Computed values

We ran HSE06 on Hf-site In next to Hf-site Nb in monoclinic HfO2 [P21/c] (charge +1, spin 1/2, about C1 symmetry, nucleus: Hf with 7 O at 2.04 to 2.23 Å, 2.23 Å from the atom with the most spin) (remark: the isotropic part lacks core polarization) and found that its principal ¹⁷⁷Hf hyperfine value (smallest in size) is -13.3 MHz, its principal ¹⁷⁷Hf hyperfine value (middle in size) is -14.2 MHz and its principal ¹⁷⁷Hf hyperfine value (largest in size) is -15.9 MHz. We ran r²SCAN+rVV10 on a bilayer of BiTeCl (Te-Bi-Cl from the bottom) with its upper layer shifted 5/6 of the cell's long diagonal from AbC CbA stacking (sites lettered from the bottom, anions in capitals, AbC AcB is at 1/3) (remark: not checked against measurements) and found that its energy relative to AbC AcB stacking is 53.73 meV per unit cell, its interlayer spacing between the facing atomic planes is 3.559 Å and its electrostatic potential step (vacuum above minus below) is -1944.6 mV. We ran rev-vdW-DF2 on NbBr5 adsorbed on Si-terminated NbSi2(10-12) precovered with 6.5 Br per nm² (1.53 nm² cell) (remark: this method missed its lab check on clean surfaces; the surface itself rearranges) and found that its adsorption energy (negative if bound) is -0.55 eV. When the reaction Ru(cymene)(chd)* + O* → Ru(cyclo[CH2CHCHCHCHCH])(cymene)* + OH* on Ru(10-15) precovered with 5.9 O per nm² (1.69 nm² cell, chd: 1,3-cyclohexadiene, cymene: p-cymene) is calculated with optB88-vdW//rev-vdW-DF2 (remark: the same calculation in rev-vdW-DF2 missed its lab check on clean surfaces' barriers; the barrier may be far too high, as the path may not begin at the reactant's lowest pose; the layer rearranges into a higher form than its reference, and a lower one may exist; the search may have missed a lower arrangement of the layer; the clean surface's cell may differ in width), the energy of the transition state less that on the clean surface, both relative to the gas is 3.24 eV. We ran rev-vdW-DF2 on HF adsorbed on Si-terminated tetragonal WSi2(112) precovered with 14.5 F per nm² (1.24 nm² cell) (remark: the surface itself rearranges; the layer rearranges into a lower form than its reference; the layer has a lower arrangement that the search missed; may include a further rebuilding of the surface) and found that its net Bader charge on the adsorbate is 0.00 e, its work function change on adsorption is -0.12 eV and its highest harmonic wavenumber of the adsorbate is 3759 cm-1. We ran HSE06 on r²SCAN geometries on an O atom (bonded to 2 Ga and 1 Zn; 3.25 Å from the defect) at interstitial H (charge -1; as a hydroxyl; nearest metals Zn at 2.2 Å, Zn at 2.3 Å, Zn at 2.4 Å, Zn at 2.5 Å and Zn at 2.8 Å) in non-crystalline Ga-Zn oxide of metal composition Ga:Zn = 1:1 (remark: such values missed their lab check; a learned potential made the glass; metals trap two of the electrons; includes a lasting rearrangement of the glass) and found that its quadrupole coupling C_Q of ¹⁷O is 6.09 MHz. We ran RPBE on r²SCAN+rVV10 geometries on one Sc atom on free-standing monolayer 1H-MoSe2 with two neighbouring empty Se columns (remark: not checked against measurements; a trap on the path costs more to leave; assumes that the spin changes freely; leaving the opening costs more) and found that its barrier to pass through the sheet from where it lands is 1.03 eV. When O at a vacancy trap on the Al sublattice of titanium aluminum nitride Ti2AlN [P63/mmc] (O adjacent to 3 Ti) is calculated with r2SCAN (remark: not checked against measurements), the binding energy of interstitial O to the vacancy (positive if they attract, without zero-point energy) is 0.71 eV and the binding energy of interstitial O to the vacancy (positive if they attract, with zero-point energy) is 0.71 eV. We ran PBEsol on the band of the C-H stretch of CH bonded to two C and two Co (one mode per cell) at the reacting site after the step aniline → NHPh* + H* (aniline dissociates at a bond to H) on adsorbate-free Co(0001) (cell area 0.8 nm²) (remark: such values missed their lab check in r2SCAN+rVV10; the product may have lower forms) and found that its harmonic wavenumber is 2841 cm-1. We ran DD-r²SCAN on Ti-site Pt in rutile TiO2 [P42/mnm] (net magnetization 0 μB (q = 0), 1 μB (q = -1)) (remark: depends on the cell's size; the host also self-traps holes; from an extrapolated curve; such barriers missed their lab check, and real ones can be far lower) and found that its Marcus capture barrier (hole capture at charge -1) is 1.88 eV. We ran HSE06 on an O vacancy with one H 3.6 Å away (charge 0; as H on metal; the missing O was bonded to 4 In; the metals nearest to the vacant site are In at 2.0 Å, In at 2.2 Å, In at 2.4 Å, In at 2.5 Å and In at 3.5 Å) in non-crystalline In-Zn oxide of metal composition In:Zn = 5:1 (remark: not checked against measurements; a learned potential made the glass; it may ionize in a larger cell) and found that its energy relative to the mean of the two neighbouring charge states (positive if this form is never stable) is 1.45 eV. When a substitutional Hf dopant in Os [P63/mmc] is calculated with optB86b-vdW on r²SCAN geometries (remark: not checked against measurements), the solution energy (against bulk Hf) is -0.43 eV. When Ga-site B next to a Ga monovacancy in zinc-blende GaAs [F-43m] (charge -2, spin 1/2, about Cs symmetry, nucleus: B with 4 As at 2.13 to 2.16 Å, part of the defect, 2.13 Å from the atom with the most spin) is calculated with r²SCAN on HSE06 geometries (remark: in a test radical the isotropic part was over 25% off the all-electron value), the isotropic ¹¹B hyperfine coupling a is -6.79 MHz and the axial ¹¹B hyperfine coupling b (A∥ = a + 2b) is 1.22 MHz. We ran rev-vdW-DF2 on MoI4 on Si-terminated Mo3Si(110) with 7.4 Cl atoms per nm² preadsorbed (surface cell area 1.35 nm²) (remark: the layer rearranges into a higher form than its reference, and a lower one may exist) and found that its net Bader charge on the adsorbate is 0.26 e, its work function change on adsorption is 0.03 eV and its highest harmonic wavenumber of the adsorbate is 218 cm-1. When the reaction AlCpI2* → AlCpI* + I* on Al-terminated Ni2Al3(10-11) is calculated with rev-vdW-DF2, the Al-I distance in the transition state (breaking bond) is 2.99 Å, the magnitude of the transition state's imaginary frequency (rigid slab) is 16 cm-1, the net Bader charge on the adsorbate in the transition state is -2.34 e and the zero-point correction to the forward barrier is -0.03 eV. We ran rev-vdW-DF2 on Al(CH3)3 adsorbed on Mo(110) with an I precoverage of 5.3 nm⁻² (surface cell area 1.12 nm²) (remark: this method missed its lab check on clean surfaces; an adsorbed state may be short-lived; it binds differently on the clean surface) and found that its change in adsorption energy from the clean surface (positive if weaker) is 1.39 eV. When the water-solvated [ReO3(C3H3O4)(H2O)2] complex (distorted octahedral, singlet, ligand bound by 1 carboxyl O, protonated at carboxyl O; ligand, in any protonation state: malonate) is calculated with ωB97M-V/SMD//B3LYP-D4 with no outer waters, the Wiberg bond order from Re to the ligand's carboxyl O is 0.39, the lowest Wiberg bond order from Re to oxo is 1.54, the highest Wiberg bond order from Re to oxo is 1.58, the lowest Wiberg bond order from Re to water is 0.24 and the highest Wiberg bond order from Re to water is 0.26. We ran DD-r²SCAN + one-dimensional multiphonon theory with HSE06 coupling on a Ga monovacancy next to H in an interstitial position in beta-Ga2O3 [C2/m] (at the Ga site with 4 O neighbors (average distance 1.84 Å), spin moment 2 μB in the +2 charge state and 1 μB in the +1 charge state) (remark: the same atoms are lower as another defect; the carrier changes its orbital on the way; one vibration describes it poorly; from an extrapolated curve; other routes probably dominate; such values missed their lab check badly, and real capture can be far faster) and found that its direct multiphonon capture cross-section at 300 K (electron capture at charge +2) is 1.2e-17 cm². When O-site S in monoclinic ZrO2 [P21/c] (charge +3, spin 1/2, on the O site with 3 Zr at a mean 2.09 Å, about C1 symmetry, nucleus: O with 3 Zr at 2.11 to 2.27 Å and 1 S at 2.20 Å, 2.2 Å from the atom with the most spin) is calculated with DD-PBE0 on HSE06 geometries (remark: this charge is never the stable one), the isotropic ¹⁷O hyperfine coupling a is -27.2 MHz, the axial ¹⁷O hyperfine coupling b (A∥ = a + 2b) is -20.9 MHz, the quadrupole coupling eQVzz/h of ¹⁷O is -3.27 MHz and the net spin on the atom (in its Voronoi cell) is 0.126 electrons. When N diffusion into the Pt(111) surface (adsorbed nitrogen at 10.6 atoms per nm² (5 per cell), only the most loosely bound atom leaving the adlayer, from its most favorable surface site to its most favorable site at most 2.15 Å below the surface) is calculated with RPBE + harmonic transition-state theory on rescaled rev-vdW-DF2 geometries and vibrations (remark: not checked against measurements; metastable, as a structure with two adatoms bonded lies lower), the log10 of the rate constant in s⁻¹ (200 °C) is -2.4, the log10 of the rate constant in s⁻¹ (300 °C) is 0.3 and the log10 of the rate constant in s⁻¹ (400 °C) is 2.2. When wurtzite GaN with 8.33% Mg and 8.33% Zr on the cation sublattice (biaxially strained (+2%) (0001) film, single Ga40Mg4Zr4N48 SQS, coherent polarization reversal through the layered hexagonal phase) is calculated with r2SCAN (remark: not checked against measurements), the switching barrier is 342.7 meV per formula unit, the energy of the reversed state relative to the start, with the dopants left in place is 1.5 meV per formula unit and the spontaneous polarization (half the charge switched along c) is 117.2 μC/cm². When O replacing N at the 180° (11-20) DW in wurtzite-phase GaN (a-plane (armchair) inversion domain boundary, q = +1, one defect in every 114 Å² of boundary, no bowing during motion) is calculated with LDA on r²SCAN+rVV10 geometries (remark: not checked against measurements; uncorrected for its images' field, which can attract the wall), the barrier for the wall to step through the defect (easier direction) is 2.123 eV, the barrier for the wall to step through the defect (harder direction) is 2.123 eV, the highest overall climb for the wall to pass the defect (easier direction) is 2.447 eV and the highest overall climb for the wall to pass the defect (harder direction) is 2.447 eV. When PH3 on pristine rutile-type GeO2(110) (molecular adsorption, coverage 0.93 nm⁻²) is calculated with r²SCAN+rVV10, the deformation energy of the surface is 0.48 eV, the deformation energy of the adsorbate is 0.20 eV, the interaction energy of the deformed adsorbate and surface is -1.88 eV, the nonlocal dispersion term of the adsorption energy is -0.24 eV, the zero-point energy change on adsorption is 0.10 eV and the highest harmonic wavenumber of the adsorbate is 2506 cm-1. We ran r2SCAN on Al-site As in sapphire (Al2O3) (net magnetization 0 μB (q = 0), 1 μB (q = -1)) (remark: such values missed their lab check) and found that its relaxation energy (charge 0, from the geometry of charge -1) is 1.96 eV, its Huang Rhys factor (charge 0, from the geometry of charge -1) is 58, its effective phonon energy (charge 0, along the 0/-1 configuration coordinate) is 29 meV, its relaxation energy (charge -1, from the geometry of charge 0) is 2.36 eV, its Huang Rhys factor (charge -1, from the geometry of charge 0) is 79 and its effective phonon energy (charge -1, along the 0/-1 configuration coordinate) is 26 meV. We ran G0W0@ωB97X-D3(BJ)//ωB97X-D3(BJ) on gaseous CoCp(CO)(NMe3) (name: carbonyl(cyclopentadienyl)(trimethylamine)cobalt) (remark: not checked against measurements; a ground state's spin is unsure) and found that its binding energy of occupied level 19 (counted from the highest, with levels of like energy grouped) is 13.5 eV, its binding energy of occupied level 20 (counted from the highest, with levels of like energy grouped) is 13.9 eV, its binding energy of occupied level 21 (counted from the highest, with levels of like energy grouped) is 14.6 eV, its binding energy of occupied level 22 (counted from the highest, with levels of like energy grouped) is 14.7 eV, its binding energy of occupied level 23 (counted from the highest, with levels of like energy grouped) is 14.8 eV and its binding energy of occupied level 24 (counted from the highest, with levels of like energy grouped) is 15.0 eV. When the V-for-Si substitution in the near-interface region of SiO2 on polar-oriented 4H-SiC (interface 2: SiO2 on C-face 4H-SiC(000-1), depth in SiC: 1.3 Å, nearest neighbors of site: 4 C) is calculated with TASK (remark: one site in one model; one charge is only metastable; includes a wider rearrangement of the stack; not converged with the cell's size), the transition level above valence band of 4H-SiC (-1/-3) is 3.05 eV and the transition level above valence band of 4H-SiC (-2/-3) is 3.26 eV. We ran r²SCAN ΔSCF on r²SCAN+rVV10 geometries on a surface Zn atom (bonded to 4 O; 1.3 Å below the adsorbate-free surface's top heavy atom; one of 2 alike) beside the adsorbed product of the step O-ZnMe* + H2O → O-Zn(OH)* + CH4 (earlier: ZnMe2 binds at O-H and loses Me as CH4) on hydroxyl-covered wurtzite-type ZnO(0001) bearing 5.6 bridge-bonded OH groups per square nanometer (coverage = 0.92/nm2) (remark: its lab check passed, but had no case like this; the slab has an unscreened polarization field; the slab's own field lowers the top's lines by roughly 0.2 eV against the substrate's; the product may have lower forms) and found that its core-level Zn 2p3/2 binding-energy shift (relative to the substrate's own line) is 0.33 eV and its initial-state part of the Zn 2p3/2 shift (relative to the substrate's own line) is 0.31 eV. When the aqueous oxidation of the Ge-Si bond of GeH2(OH)-SiH3 (a cluster model of SiGe) by H2SO5 (3 further explicit waters, etchant at 1 mol/L, its parts already together, multistep oxidation) is calculated with PBE0-D3(BJ)/SMD//B3LYP-D4 (remark: this method missed its lab check), the Gibbs energy of the reactant complex relative to the separated reactants (25 °C) is 8.0 kJ/mol, the Gibbs energy of the intermediate relative to the separated reactants (with the bond whole, 25 °C) is 69.1 kJ/mol, the Gibbs energy of the second transition state relative to the separated reactants (Ge-O forms, Ge-Si breaks, O-O breaks and H transfer, 25 °C) is 77.0 kJ/mol and the Gibbs energy of the product complex relative to the separated reactants (25 °C) is -436.6 kJ/mol. When the gas-phase ligand-exchange reaction Mo(CH2CHCH2)4 + Si2H6 → MoH(CH2CHCH2)3 + CH2CHCH2SiH2SiH3 is calculated with r²SCAN-D4//ωB97X-D3(BJ) (remark: not checked against measurements; part of the path wasn't followed, so the barrier may be higher), the activation enthalpy at 298 K (from separated reactants, singlet path) is 124.2 kJ/mol. We ran LDA on Sr5Ti4O13 in the Ruddlesden-Popper structure with 2 substitutional Pb on the Sr sublattice per 2-formula-unit cell (lowest-energy arrangement found, stress-free, space group P-1, axes of the ideal Ruddlesden-Popper cell with a ≤ b) (remark: the same calculation in PBEsol on the r2SCAN+rVV10 structure missed its lab check) and found that its optical permittivity along a is 6.41, its optical permittivity along b is 6.30 and its optical permittivity along c is 6.24. We ran HSE06 on a substitutional W dopant in C [Fd-3m] (net charge: -1, unpaired electrons: 1) (remark: rough, as its electronic state depends on the k-points) and found that its distance from W to C (the 4 nearest C) is 1.86 Å. We ran HSE06 on a Ge dangling bond (backed by two Ge and one O) near the interface of HfO2 on Ge(001) (0.4 Å into the Ge from interface 2, the lower (001) face of Ge against HfO2, total charge 0, reaction: Ge-H + H2O → Ge-OH + H2) (remark: one path at one site in one model; an end point may not be fully relaxed; may include a change elsewhere in the stack; more than one step, with one saddle converged; the path dips below its start; not checked against measurements) and found that its forward barrier is 0.31 eV.